Crystal  Symmetry  Functional  Temperature coefficient of resistivity at room temperature [% per K]  Resistivity ρ at T = 77 K [micro-ohm cm]  300 K resistivity of a 8 nm line along the most conductive of the three axes [micro-ohm cm]  Current-weighted electron mean free path at room temperature [nm]  τ_Drude (300 K) [fs]  κel at room temperature from the Wiedemann–Franz relation [W/(m K)]
Pb  No. 225  r2SCAN  0.34  4.5  31  5.1  3.0  40
Ba₃GaGe₃  No. 44  r2SCAN  0.34  28  64  3.1  6.0  5.8
ErBe13  Fm-3c  r2SCAN  0.57  0.49  39  14  20  53
ThAu₂  No. 191  r2SCAN  0.34  4.9  33  8.0  11  34
ThCu₂  No. 191  r2SCAN  0.34  5.2  32  5.8  8.7  30
Hf₄BiAsP₂  No. 187  r2SCAN  0.36  6.1  64  13  22  21
Ti₄GeN₃  No. 194  r2SCAN  0.44  2.7  42  3.9  8.1  23
hexagonal close-packed Ti  -  r2SCAN  0.36  7.3  59  2.8  6.8  16
MgNiGa₂  No. 63  r2SCAN  0.36  1.7  19  11  13  69
ThNi₂H₂  No. 191  r2SCAN  0.42  3.0  18  6.2  9.8  41
BaAl₂Si₂  No. 139  r2SCAN  0.38  5.2  66  12  16  21
B2 WMo  -  r2SCAN  0.38  0.74  17  14  14  120
Sc₂MgIr₄Ga  No. 123  PBEsol with spin–orbit coupling  0.36  1.4  24  20  28  88
ZrTaN  No. 129  r2SCAN  0.41  2.4  32  6.5  8.4  35
L12 ScIr3  Pm-3m  r2SCAN  0.35  3.7  30  3.9  5.7  35
La₅Ru₃Al₂  No. 199  r2SCAN  0.34  42  230  1.7  5.6  3.7
Y₅Ge₄  No. 64  r2SCAN  0.35  20  98  4.3  9.0  6.7
Nb₃B₃C  No. 63  r2SCAN  0.41  3.5  39  8.0  9.8  25
C15b Laves phase MgCu₄Sn  -  r2SCAN  0.35  1.8  38  26  28  76
NiCuZn2  P4/mmm  r2SCAN  0.36  0.83  13  18  18  140
NbMo5  Cmmm  r2SCAN  0.38  0.59  14  15  15  130
Nb₄CuSi  No. 124  r2SCAN  0.36  11  51  2.2  6.5  10
LaRuGe  P4/nmm  r2SCAN  0.35  13  65  2.4  6.8  11
SmNi₄Si  No. 65  r2SCAN  0.38  2.2  25  7.2  15  43
Nb₃Se₂  No. 139  r2SCAN  0.36  4.1  32  7.9  11  27
InNbS2  P-6m2  r2SCAN  0.36  14  83  5.4  7.0  10
TiTe₄  No. 124  r2SCAN  0.35  19  170  6.4  13  7.6
TaRu7  P-6m2  r2SCAN  0.37  3.1  23  3.7  6.0  31
D019 YAl₃  -  r2SCAN  0.39  1.7  16  12  16  48
Ca₃Cu₄Zn₄  No. 217  r2SCAN  0.35  4.4  50  10  16  30
LaRh₂Si₂  No. 139  r2SCAN  0.38  3.2  24  8.1  12  31
Pd₂B  No. 58  r2SCAN  0.37  2.1  18  12  13  65